Relaxed structures from a DFT study of Ru at the coincidence interface of Rh(111) with bcc Ta(110)

They can include metastable forms and reference structures, such as a clean host or a free molecule. Learned potentials proposed many of the starting structures, and made any amorphous part.

A periodic cell (Rh83RuTa40), relaxed in r2SCAN with the first 22 atoms held:
124
Lattice="-4.0309 6.9817 0 -6.7181 -6.9817 0 -1.6862 0.5122 24.852" pbc="T T T"
Ta -6.962 -2.056 20.617
Ta -7.423 0.761 20.642
Ta -2.049 0.761 20.642
Ta -5.618 4.926 20.617
Ta -9.33 -3.496 20.652
Ta -9.821 -0.754 20.651
Ta -4.446 -0.754 20.651
Ta -10.343 2.073 20.652
Ta -4.969 2.073 20.652
Ta -7.986 3.486 20.652
Rh -5.959 -2.443 22.842
Rh -4.616 4.539 22.842
Rh -7.479 -4.71 22.873
Rh -8.701 -2.368 22.888
Rh -7.414 -0.171 22.936
Rh -8.74 2.199 22.877
Rh -3.366 2.199 22.877
Rh -6.136 2.272 22.873
Rh -7.358 4.614 22.888
Rh -6.07 6.811 22.936
Rh -10.134 -0.016 22.974
Rh -4.759 -0.016 22.974
Rh -7.067 -6.049 0.293
Rh -8.38 -3.72 0.295
Rh -5.704 -3.695 0.272
Rh -9.742 -1.39 0.298
Rh -7.086 -1.359 0.312
Rh -4.368 -1.39 0.298
Rh -1.711 -1.359 0.312
Rh -5.722 0.933 0.294
Rh -8.423 0.982 0.315
Rh -3.049 0.982 0.315
Rh -7.035 3.262 0.294
Rh -4.36 3.288 0.269
Rh -7.054 -4.476 2.478
Rh -8.406 -2.153 2.486
Rh -3.031 -2.153 2.486
Rh -5.72 -2.149 2.485
Rh -9.754 0.175 2.485
Rh -7.067 0.181 2.486
Rh -4.379 0.176 2.485
Rh -1.693 0.182 2.486
Rh -8.403 2.515 2.478
Rh -5.711 2.505 2.479
Rh -3.028 2.515 2.483
Rh -4.377 4.831 2.484
Rh -5.717 -5.25 4.67
Rh -7.061 -2.926 4.677
Rh -4.375 -2.93 4.673
Rh -8.403 -0.596 4.676
Rh -5.717 -0.597 4.676
Rh -3.031 -0.597 4.676
Rh -7.062 1.733 4.667
Rh -4.373 1.731 4.671
Rh -1.683 1.734 4.668
Rh -5.721 4.054 4.678
Rh -3.03 4.054 4.679
Rh -4.375 6.385 4.675
Rh -7.062 -6.022 6.863
Rh -8.413 -3.701 6.872
Rh -5.719 -3.71 6.867
Rh -9.743 -1.37 6.868
Rh -7.058 -1.379 6.861
Rh -4.369 -1.362 6.878
Rh -8.4 0.957 6.865
Rh -5.708 0.955 6.875
Rh -3.035 0.952 6.876
Rh -7.068 3.282 6.871
Rh -4.377 3.276 6.863
Rh -5.708 5.602 6.862
Rh -5.69 -2.171 9.033
Rh -7.022 0.164 9.036
Ru -4.383 0.189 9.041
Rh -1.676 0.164 9.034
Rh -4.356 4.802 9.032
Rh -7.093 -4.462 9.053
Rh -8.396 -2.122 9.054
Rh -3.034 -2.112 9.055
Rh -9.757 0.196 9.05
Rh -8.417 2.501 9.078
Rh -5.733 2.504 9.051
Rh -3.057 2.483 9.082
Rh -5.677 -0.661 11.213
Rh -3.019 -0.516 11.246
Rh -4.334 6.317 11.224
Rh -9.671 -2.956 11.328
Rh -4.295 -2.956 11.335
Rh -7.064 -2.879 11.321
Rh -8.394 -0.514 11.258
Rh -7.106 1.686 11.316
Rh -1.728 1.684 11.316
Rh -4.472 1.757 11.339
Rh -5.72 4.099 11.319
Rh -9.848 1.759 11.352
Ta -7.818 -4.159 13.548
Ta -11.353 0.082 13.549
Ta -5.979 0.082 13.547
Ta -6.472 2.824 13.546
Ta -4.114 4.238 13.549
Ta -5.459 -2.744 13.551
Ta -8.375 -1.434 13.558
Ta -3.001 -1.434 13.557
Ta -8.841 1.384 13.582
Ta -3.466 1.383 13.578
Ta -6.339 -4.873 15.941
Ta -9.326 -3.47 15.921
Ta -6.9 -2.086 15.922
Ta -9.855 -0.681 15.915
Ta -4.481 -0.682 15.912
Ta -7.42 0.713 15.928
Ta -2.047 0.714 15.928
Ta -4.995 2.108 15.939
Ta -7.981 3.512 15.921
Ta -5.556 4.896 15.92
Ta -7.82 -4.185 18.28
Ta -5.432 -2.781 18.259
Ta -8.381 -1.386 18.271
Ta -3.007 -1.386 18.27
Ta -11.32 0.008 18.285
Ta -5.945 0.008 18.285
Ta -8.902 1.413 18.279
Ta -3.528 1.414 18.278
Ta -6.476 2.797 18.279
Ta -4.089 4.2 18.258

A periodic cell (Rh83RuTa40), relaxed in r2SCAN with the first 22 atoms held:
124
Lattice="-4.0309 6.9817 0 -6.7181 -6.9817 0 -1.6862 0.5122 24.852" pbc="T T T"
Ta -6.962 -2.056 20.617
Ta -7.423 0.761 20.642
Ta -2.049 0.761 20.642
Ta -5.618 4.926 20.617
Ta -9.33 -3.496 20.652
Ta -9.821 -0.754 20.651
Ta -4.446 -0.754 20.651
Ta -10.343 2.073 20.652
Ta -4.969 2.073 20.652
Ta -7.986 3.486 20.652
Rh -5.959 -2.443 22.842
Rh -4.616 4.539 22.842
Rh -7.479 -4.71 22.873
Rh -8.701 -2.368 22.888
Rh -7.414 -0.171 22.936
Rh -8.74 2.199 22.877
Rh -3.366 2.199 22.877
Rh -6.136 2.272 22.873
Rh -7.358 4.614 22.888
Rh -6.07 6.811 22.936
Rh -10.134 -0.016 22.974
Rh -4.759 -0.016 22.974
Rh -7.068 -6.045 0.295
Rh -8.383 -3.718 0.297
Rh -5.705 -3.692 0.269
Rh -9.744 -1.387 0.298
Rh -7.088 -1.357 0.312
Rh -4.37 -1.388 0.298
Rh -1.713 -1.356 0.312
Rh -5.725 0.936 0.294
Rh -8.426 0.985 0.314
Rh -3.052 0.984 0.314
Rh -7.038 3.265 0.295
Rh -4.362 3.29 0.269
Rh -7.059 -4.474 2.474
Rh -8.409 -2.148 2.486
Rh -5.724 -2.147 2.485
Rh -3.035 -2.149 2.485
Rh -9.757 0.179 2.484
Rh -7.071 0.186 2.486
Rh -4.383 0.18 2.484
Rh -1.697 0.185 2.486
Rh -8.406 2.519 2.483
Rh -5.715 2.509 2.479
Rh -3.03 2.52 2.48
Rh -4.381 4.834 2.484
Rh -5.726 -5.243 4.665
Rh -7.069 -2.925 4.672
Rh -4.382 -2.922 4.679
Rh -8.409 -0.592 4.676
Rh -5.724 -0.592 4.675
Rh -3.036 -0.592 4.675
Rh -7.065 1.737 4.673
Rh -4.377 1.739 4.665
Rh -1.692 1.737 4.672
Rh -5.724 4.059 4.677
Rh -3.034 4.061 4.679
Rh -4.379 6.39 4.675
Rh -7.067 -6.015 6.862
Rh -8.418 -3.694 6.871
Rh -5.727 -3.703 6.867
Rh -9.755 -1.366 6.862
Rh -7.063 -1.36 6.877
Rh -4.373 -1.368 6.861
Rh -8.403 0.96 6.874
Rh -5.734 0.961 6.878
Rh -3.038 0.962 6.864
Rh -7.076 3.292 6.868
Rh -4.384 3.276 6.868
Rh -5.717 5.612 6.865
Rh -5.716 -2.151 9.03
Rh -9.754 0.205 9.047
Ru -7.046 0.168 9.029
Rh -1.672 0.172 9.036
Rh -4.356 4.815 9.034
Rh -7.092 -4.449 9.053
Rh -8.398 -2.11 9.051
Rh -3.033 -2.124 9.051
Rh -4.408 0.202 9.05
Rh -8.418 2.487 9.081
Rh -5.76 2.521 9.055
Rh -3.058 2.498 9.079
Rh -5.691 -0.652 11.214
Rh -8.413 -0.505 11.247
Rh -4.348 6.33 11.219
Rh -9.682 -2.94 11.315
Rh -7.075 -2.872 11.33
Rh -4.308 -2.941 11.315
Rh -3.037 -0.506 11.257
Rh -7.117 1.696 11.301
Rh -1.744 1.694 11.311
Rh -5.732 4.11 11.324
Rh -9.86 1.772 11.369
Rh -4.484 1.773 11.37
Ta -7.81 -4.167 13.548
Ta -5.453 -2.75 13.548
Ta -11.345 0.075 13.55
Ta -5.974 0.079 13.55
Ta -6.464 2.817 13.547
Ta -4.107 4.231 13.548
Ta -8.364 -1.443 13.554
Ta -2.993 -1.442 13.554
Ta -8.834 1.377 13.584
Ta -3.46 1.376 13.586
Ta -6.334 -4.877 15.943
Ta -9.32 -3.475 15.92
Ta -6.896 -2.091 15.92
Ta -9.849 -0.686 15.912
Ta -4.476 -0.686 15.913
Ta -7.416 0.709 15.931
Ta -2.04 0.709 15.93
Ta -4.991 2.104 15.943
Ta -7.977 3.507 15.919
Ta -5.55 4.891 15.92
Ta -7.818 -4.187 18.28
Ta -5.429 -2.783 18.257
Ta -8.379 -1.388 18.27
Ta -3.005 -1.387 18.27
Ta -11.318 0.006 18.286
Ta -5.943 0.006 18.286
Ta -8.9 1.412 18.279
Ta -3.525 1.411 18.28
Ta -6.474 2.795 18.28
Ta -4.086 4.198 18.258

A periodic cell (Rh83RuTa40), relaxed in r2SCAN with the first 22 atoms held:
124
Lattice="-4.0309 6.9817 0 -6.7181 -6.9817 0 -1.6862 0.5122 24.852" pbc="T T T"
Ta -6.962 -2.056 20.617
Ta -7.423 0.761 20.642
Ta -2.049 0.761 20.642
Ta -5.618 4.926 20.617
Ta -9.33 -3.496 20.652
Ta -9.821 -0.754 20.651
Ta -4.446 -0.754 20.651
Ta -10.343 2.073 20.652
Ta -4.969 2.073 20.652
Ta -7.986 3.486 20.652
Rh -5.959 -2.443 22.842
Rh -4.616 4.539 22.842
Rh -7.479 -4.71 22.873
Rh -8.701 -2.368 22.888
Rh -7.414 -0.171 22.936
Rh -8.74 2.199 22.877
Rh -3.366 2.199 22.877
Rh -6.136 2.272 22.873
Rh -7.358 4.614 22.888
Rh -6.07 6.811 22.936
Rh -10.134 -0.016 22.974
Rh -4.759 -0.016 22.974
Rh -7.066 -6.044 0.294
Rh -8.379 -3.716 0.295
Rh -5.703 -3.69 0.27
Rh -9.742 -1.386 0.299
Rh -7.087 -1.356 0.311
Rh -4.367 -1.386 0.299
Rh -1.711 -1.355 0.312
Rh -5.723 0.936 0.296
Rh -8.424 0.986 0.314
Rh -3.049 0.987 0.313
Rh -7.036 3.266 0.295
Rh -4.36 3.292 0.27
Rh -7.054 -4.47 2.478
Rh -8.406 -2.147 2.487
Rh -5.72 -2.145 2.486
Rh -3.03 -2.147 2.486
Rh -9.754 0.182 2.484
Rh -7.066 0.189 2.483
Rh -4.379 0.181 2.479
Rh -1.692 0.188 2.486
Rh -8.402 2.521 2.482
Rh -5.711 2.513 2.479
Rh -3.028 2.522 2.483
Rh -4.376 4.837 2.486
Rh -5.717 -5.242 4.671
Rh -7.063 -2.918 4.677
Rh -4.373 -2.917 4.679
Rh -8.402 -0.587 4.669
Rh -5.718 -0.588 4.674
Rh -3.034 -0.586 4.668
Rh -7.058 1.741 4.673
Rh -4.374 1.737 4.666
Rh -1.687 1.739 4.673
Rh -5.718 4.064 4.678
Rh -3.031 4.064 4.68
Rh -4.374 6.392 4.676
Rh -7.061 -6.008 6.861
Rh -8.407 -3.692 6.866
Rh -5.718 -3.699 6.869
Rh -9.753 -1.365 6.881
Rh -7.056 -1.367 6.864
Rh -4.366 -1.358 6.866
Rh -8.401 0.965 6.864
Rh -5.715 0.969 6.865
Rh -3.027 0.968 6.865
Rh -7.071 3.291 6.868
Rh -4.377 3.291 6.882
Rh -5.704 5.612 6.874
Rh -5.697 -2.165 9.035
Rh -9.758 0.202 9.046
Rh -7.04 0.169 9.036
Rh -4.376 0.211 9.049
Rh -1.652 0.163 9.035
Ru -4.356 4.819 9.023
Rh -7.088 -4.446 9.052
Rh -8.416 -2.117 9.054
Rh -3.009 -2.111 9.056
Rh -8.414 2.518 9.077
Rh -3.056 2.535 9.08
Rh -5.734 2.551 9.057
Rh -5.675 -0.649 11.217
Rh -4.331 6.339 11.206
Rh -9.678 -2.935 11.309
Rh -7.071 -2.866 11.326
Rh -4.297 -2.937 11.323
Rh -8.396 -0.497 11.27
Rh -3.019 -0.495 11.272
Rh -7.109 1.699 11.305
Rh -1.736 1.7 11.305
Rh -5.723 4.116 11.313
Rh -9.85 1.778 11.357
Rh -4.476 1.775 11.369
Ta -7.812 -4.179 13.546
Ta -5.461 -2.758 13.549
Ta -11.359 0.061 13.55
Ta -5.986 0.066 13.547
Ta -6.475 2.806 13.545
Ta -4.12 4.219 13.544
Ta -8.381 -1.454 13.556
Ta -3.005 -1.45 13.558
Ta -8.846 1.368 13.582
Ta -3.467 1.368 13.587
Ta -6.34 -4.884 15.943
Ta -9.327 -3.482 15.916
Ta -6.902 -2.097 15.921
Ta -9.859 -0.693 15.913
Ta -4.484 -0.692 15.914
Ta -7.423 0.702 15.928
Ta -2.045 0.7 15.929
Ta -4.998 2.097 15.942
Ta -7.984 3.501 15.919
Ta -5.558 4.883 15.923
Ta -7.821 -4.19 18.279
Ta -5.434 -2.787 18.258
Ta -8.383 -1.392 18.27
Ta -3.008 -1.391 18.271
Ta -11.321 0.002 18.286
Ta -5.947 0.003 18.285
Ta -8.903 1.408 18.279
Ta -3.528 1.408 18.279
Ta -6.477 2.792 18.28
Ta -4.089 4.194 18.258

A periodic cell (Rh83RuTa40), relaxed in r2SCAN with the first 22 atoms held:
124
Lattice="-4.0309 6.9817 0 -6.7181 -6.9817 0 -1.6862 0.5122 24.852" pbc="T T T"
Ta -6.962 -2.056 20.617
Ta -7.423 0.761 20.642
Ta -2.049 0.761 20.642
Ta -5.618 4.926 20.617
Ta -9.33 -3.496 20.652
Ta -9.821 -0.754 20.651
Ta -4.446 -0.754 20.651
Ta -10.343 2.073 20.652
Ta -4.969 2.073 20.652
Ta -7.986 3.486 20.652
Rh -5.959 -2.443 22.842
Rh -4.616 4.539 22.842
Rh -7.479 -4.71 22.873
Rh -8.701 -2.368 22.888
Rh -7.414 -0.171 22.936
Rh -8.74 2.199 22.877
Rh -3.366 2.199 22.877
Rh -6.136 2.272 22.873
Rh -7.358 4.614 22.888
Rh -6.07 6.811 22.936
Rh -10.134 -0.016 22.974
Rh -4.759 -0.016 22.974
Rh -7.065 -6.048 0.293
Rh -8.38 -3.719 0.295
Rh -5.703 -3.694 0.27
Rh -9.742 -1.39 0.298
Rh -7.086 -1.359 0.312
Rh -4.368 -1.391 0.297
Rh -1.711 -1.358 0.312
Rh -5.723 0.934 0.294
Rh -8.424 0.983 0.314
Rh -3.05 0.982 0.316
Rh -7.036 3.263 0.295
Rh -4.36 3.288 0.269
Rh -7.055 -4.476 2.479
Rh -8.406 -2.152 2.486
Rh -5.721 -2.151 2.486
Rh -3.032 -2.153 2.486
Rh -9.753 0.177 2.484
Rh -7.068 0.182 2.486
Rh -4.378 0.178 2.482
Rh -1.694 0.182 2.481
Rh -8.403 2.516 2.482
Rh -5.711 2.505 2.479
Rh -3.028 2.518 2.482
Rh -4.376 4.831 2.485
Rh -5.72 -5.25 4.671
Rh -7.064 -2.926 4.678
Rh -4.376 -2.926 4.679
Rh -8.405 -0.597 4.676
Rh -5.716 -0.595 4.67
Rh -3.031 -0.597 4.674
Rh -7.06 1.732 4.673
Rh -4.373 1.733 4.672
Rh -1.687 1.729 4.667
Rh -5.718 4.057 4.677
Rh -3.031 4.057 4.679
Rh -4.378 6.387 4.669
Rh -7.061 -6.021 6.863
Rh -8.414 -3.693 6.88
Rh -5.718 -3.712 6.865
Rh -9.737 -1.374 6.877
Rh -7.065 -1.382 6.879
Rh -4.371 -1.37 6.865
Rh -8.404 0.962 6.861
Rh -5.719 0.958 6.865
Rh -3.028 0.957 6.864
Rh -7.068 3.284 6.873
Rh -4.381 3.271 6.865
Rh -5.71 5.608 6.865
Rh -5.713 -2.176 9.034
Ru -8.399 -2.126 9.042
Rh -9.746 0.177 9.048
Rh -7.046 0.155 9.035
Rh -4.387 0.193 9.049
Rh -1.66 0.169 9.035
Rh -4.338 4.809 9.036
Rh -7.098 -4.435 9.055
Rh -3.026 -2.125 9.055
Rh -8.423 2.501 9.078
Rh -5.739 2.535 9.053
Rh -3.038 2.508 9.078
Rh -5.677 -0.664 11.231
Rh -8.396 -0.515 11.243
Rh -4.335 6.321 11.232
Rh -9.672 -2.955 11.312
Rh -4.299 -2.953 11.326
Rh -7.064 -2.881 11.31
Rh -3.023 -0.513 11.256
Rh -7.107 1.685 11.31
Rh -1.732 1.683 11.317
Rh -5.722 4.104 11.324
Rh -9.849 1.76 11.352
Rh -4.476 1.762 11.352
Ta -7.815 -4.158 13.545
Ta -5.98 0.081 13.55
Ta -6.47 2.824 13.546
Ta -4.113 4.239 13.548
Ta -5.455 -2.745 13.55
Ta -8.374 -1.437 13.552
Ta -3 -1.434 13.556
Ta -11.352 0.082 13.552
Ta -8.839 1.383 13.581
Ta -3.465 1.385 13.58
Ta -6.338 -4.873 15.94
Ta -9.324 -3.469 15.92
Ta -6.899 -2.086 15.919
Ta -9.852 -0.681 15.914
Ta -4.48 -0.681 15.914
Ta -7.42 0.714 15.93
Ta -2.045 0.715 15.929
Ta -4.994 2.109 15.94
Ta -7.979 3.512 15.92
Ta -5.554 4.896 15.919
Ta -7.819 -4.184 18.28
Ta -5.431 -2.781 18.258
Ta -8.38 -1.386 18.27
Ta -3.006 -1.386 18.27
Ta -11.319 0.009 18.285
Ta -5.945 0.008 18.286
Ta -8.901 1.414 18.279
Ta -3.527 1.414 18.279
Ta -6.475 2.797 18.28
Ta -4.087 4.201 18.258

A periodic cell (Rh83RuTa40), relaxed in r2SCAN with the first 22 atoms held:
124
Lattice="-4.0309 6.9817 0 -6.7181 -6.9817 0 -1.6862 0.5122 24.852" pbc="T T T"
Ta -6.962 -2.056 20.617
Ta -7.423 0.761 20.642
Ta -2.049 0.761 20.642
Ta -5.618 4.926 20.617
Ta -9.33 -3.496 20.652
Ta -9.821 -0.754 20.651
Ta -4.446 -0.754 20.651
Ta -10.343 2.073 20.652
Ta -4.969 2.073 20.652
Ta -7.986 3.486 20.652
Rh -5.959 -2.443 22.842
Rh -4.616 4.539 22.842
Rh -7.479 -4.71 22.873
Rh -8.701 -2.368 22.888
Rh -7.414 -0.171 22.936
Rh -8.74 2.199 22.877
Rh -3.366 2.199 22.877
Rh -6.136 2.272 22.873
Rh -7.358 4.614 22.888
Rh -6.07 6.811 22.936
Rh -10.134 -0.016 22.974
Rh -4.759 -0.016 22.974
Rh -7.066 -6.045 0.294
Rh -8.38 -3.717 0.295
Rh -5.704 -3.692 0.269
Rh -9.743 -1.387 0.298
Rh -7.087 -1.356 0.312
Rh -4.368 -1.388 0.3
Rh -1.711 -1.356 0.311
Rh -5.723 0.936 0.294
Rh -8.424 0.985 0.315
Rh -3.05 0.986 0.315
Rh -7.036 3.265 0.295
Rh -4.36 3.29 0.269
Rh -7.056 -4.472 2.48
Rh -8.406 -2.148 2.486
Rh -5.719 -2.145 2.483
Rh -3.032 -2.149 2.481
Rh -9.754 0.181 2.484
Rh -7.068 0.186 2.486
Rh -4.379 0.182 2.484
Rh -1.693 0.187 2.486
Rh -8.403 2.519 2.483
Rh -5.711 2.51 2.479
Rh -3.028 2.52 2.483
Rh -4.377 4.836 2.485
Rh -5.719 -5.243 4.671
Rh -7.06 -2.919 4.671
Rh -4.375 -2.92 4.679
Rh -8.405 -0.592 4.676
Rh -5.717 -0.59 4.676
Rh -3.031 -0.594 4.67
Rh -7.059 1.739 4.673
Rh -4.374 1.739 4.671
Rh -1.687 1.739 4.674
Rh -5.723 4.063 4.671
Rh -3.032 4.061 4.68
Rh -4.377 6.39 4.676
Rh -7.059 -6.018 6.861
Rh -8.42 -3.696 6.884
Rh -5.723 -3.702 6.867
Rh -9.745 -1.359 6.863
Rh -7.055 -1.371 6.864
Rh -4.369 -1.362 6.869
Rh -8.402 0.965 6.867
Rh -5.721 0.964 6.861
Rh -3.03 0.97 6.873
Rh -7.067 3.292 6.871
Rh -4.372 3.276 6.876
Rh -5.712 5.613 6.866
Rh -5.704 -2.174 9.035
Rh -9.758 0.206 9.046
Rh -7.032 0.179 9.036
Rh -1.674 0.195 9.035
Rh -4.344 4.794 9.038
Rh -7.103 -4.448 9.056
Rh -8.406 -2.126 9.053
Rh -3.023 -2.117 9.054
Rh -4.37 0.223 9.054
Rh -8.418 2.51 9.079
Rh -5.73 2.538 9.053
Ru -3.044 2.512 9.066
Rh -5.677 -0.651 11.22
Rh -4.334 6.331 11.213
Rh -9.676 -2.938 11.306
Rh -7.069 -2.868 11.332
Rh -4.301 -2.942 11.323
Rh -8.397 -0.503 11.259
Rh -3.018 -0.507 11.27
Rh -7.107 1.695 11.309
Rh -1.737 1.696 11.293
Rh -4.472 1.775 11.342
Rh -5.726 4.115 11.334
Rh -9.853 1.772 11.36
Ta -7.817 -4.174 13.544
Ta -11.357 0.064 13.545
Ta -5.983 0.068 13.548
Ta -6.472 2.81 13.548
Ta -4.115 4.222 13.547
Ta -5.46 -2.758 13.55
Ta -8.375 -1.447 13.555
Ta -3.004 -1.446 13.561
Ta -8.844 1.372 13.583
Ta -3.468 1.372 13.578
Ta -6.34 -4.882 15.941
Ta -9.326 -3.478 15.918
Ta -6.901 -2.096 15.922
Ta -9.856 -0.69 15.912
Ta -4.483 -0.69 15.915
Ta -7.421 0.705 15.929
Ta -2.047 0.705 15.926
Ta -4.995 2.1 15.942
Ta -7.983 3.504 15.921
Ta -5.555 4.887 15.921
Ta -7.82 -4.189 18.279
Ta -5.432 -2.786 18.259
Ta -8.382 -1.39 18.27
Ta -3.007 -1.39 18.27
Ta -11.32 0.004 18.285
Ta -5.946 0.004 18.286
Ta -8.902 1.41 18.279
Ta -3.528 1.409 18.279
Ta -6.476 2.793 18.28
Ta -4.088 4.196 18.258

A periodic cell (Rh83RuTa40), relaxed in r2SCAN with the first 22 atoms held:
124
Lattice="-4.0309 6.9817 0 -6.7181 -6.9817 0 -1.6862 0.5122 24.852" pbc="T T T"
Ta -6.962 -2.056 20.617
Ta -7.423 0.761 20.642
Ta -2.049 0.761 20.642
Ta -5.618 4.926 20.617
Ta -9.33 -3.496 20.652
Ta -9.821 -0.754 20.651
Ta -4.446 -0.754 20.651
Ta -10.343 2.073 20.652
Ta -4.969 2.073 20.652
Ta -7.986 3.486 20.652
Rh -5.959 -2.443 22.842
Rh -4.616 4.539 22.842
Rh -7.479 -4.71 22.873
Rh -8.701 -2.368 22.888
Rh -7.414 -0.171 22.936
Rh -8.74 2.199 22.877
Rh -3.366 2.199 22.877
Rh -6.136 2.272 22.873
Rh -7.358 4.614 22.888
Rh -6.07 6.811 22.936
Rh -10.134 -0.016 22.974
Rh -4.759 -0.016 22.974
Rh -7.066 -6.048 0.294
Rh -8.378 -3.72 0.295
Rh -5.703 -3.694 0.27
Rh -9.741 -1.39 0.297
Rh -7.086 -1.359 0.312
Rh -4.368 -1.39 0.297
Rh -1.711 -1.36 0.314
Rh -5.722 0.933 0.294
Rh -8.423 0.982 0.315
Rh -3.049 0.983 0.315
Rh -7.036 3.261 0.294
Rh -4.359 3.288 0.27
Rh -7.054 -4.477 2.48
Rh -8.404 -2.153 2.486
Rh -5.719 -2.151 2.485
Rh -3.029 -2.152 2.484
Rh -9.752 0.176 2.484
Rh -7.067 0.181 2.485
Rh -4.378 0.176 2.484
Rh -1.692 0.184 2.486
Rh -8.402 2.515 2.483
Rh -5.711 2.504 2.479
Rh -3.027 2.515 2.483
Rh -4.377 4.83 2.479
Rh -5.717 -5.25 4.673
Rh -7.061 -2.927 4.678
Rh -4.37 -2.924 4.673
Rh -8.405 -0.599 4.676
Rh -5.716 -0.598 4.675
Rh -3.027 -0.597 4.676
Rh -7.06 1.732 4.673
Rh -4.371 1.733 4.672
Rh -1.684 1.732 4.674
Rh -5.717 4.054 4.676
Rh -3.031 4.056 4.674
Rh -4.374 6.38 4.669
Rh -7.06 -6.019 6.874
Rh -8.4 -3.706 6.886
Rh -5.725 -3.716 6.88
Rh -9.742 -1.371 6.867
Rh -7.054 -1.372 6.861
Rh -4.37 -1.373 6.868
Rh -8.399 0.952 6.863
Rh -5.716 0.959 6.866
Rh -3.03 0.952 6.862
Rh -7.068 3.283 6.869
Rh -4.373 3.274 6.867
Rh -5.71 5.605 6.865
Ru -7.086 -4.454 9.036
Rh -5.707 -2.189 9.036
Rh -7.037 0.163 9.034
Rh -1.655 0.174 9.037
Rh -4.352 4.808 9.033
Rh -8.388 -2.15 9.055
Rh -3.031 -2.134 9.056
Rh -9.763 0.213 9.054
Rh -4.377 0.204 9.05
Rh -8.431 2.498 9.081
Rh -5.742 2.527 9.053
Rh -3.027 2.503 9.079
Rh -5.675 -0.665 11.226
Rh -4.329 6.314 11.234
Rh -9.67 -2.954 11.338
Rh -4.294 -2.957 11.337
Rh -7.063 -2.883 11.309
Rh -8.393 -0.518 11.253
Rh -3.019 -0.514 11.257
Rh -7.105 1.682 11.31
Rh -1.728 1.686 11.294
Rh -9.845 1.755 11.337
Rh -5.72 4.1 11.322
Rh -4.471 1.759 11.351
Ta -7.817 -4.158 13.542
Ta -11.355 0.083 13.549
Ta -5.979 0.081 13.548
Ta -6.476 2.823 13.546
Ta -5.46 -2.744 13.551
Ta -8.377 -1.433 13.557
Ta -3.002 -1.434 13.557
Ta -8.843 1.385 13.58
Ta -3.467 1.384 13.58
Ta -4.117 4.237 13.553
Ta -6.34 -4.872 15.938
Ta -9.324 -3.47 15.92
Ta -6.901 -2.085 15.921
Ta -9.856 -0.681 15.914
Ta -4.482 -0.681 15.914
Ta -7.422 0.715 15.926
Ta -2.047 0.714 15.929
Ta -4.996 2.109 15.939
Ta -7.982 3.513 15.921
Ta -5.557 4.896 15.922
Ta -7.82 -4.185 18.279
Ta -5.432 -2.781 18.258
Ta -8.381 -1.386 18.27
Ta -3.007 -1.386 18.27
Ta -11.32 0.009 18.285
Ta -5.946 0.009 18.285
Ta -8.902 1.414 18.278
Ta -3.528 1.414 18.279
Ta -6.476 2.797 18.28
Ta -4.088 4.201 18.258
